{"compound": "P3Sb", "space_group": "Pm", "method": "DFT-PBE", "calculated band gap [eV]": 0.00}
{"compound": "tetragonal ThBi2", "space_group": "P4/nmm", "system": "at p = 1 GPa", "method": "DFT (r2SCAN)", "calculated band gap [eV]": 0.00}
{"compound": "InAlAsSb", "space_group": "P3m1", "method": "B3LYP", "calculated band gap [eV]": 0.82}
{"compound": "Ni6AuCu2Sn3", "space_group": "P-3m1", "system": "-1% biaxial strain in the (0001) plane", "method": "DFT-PBEsol", "calculated band gap [eV]": 0.00}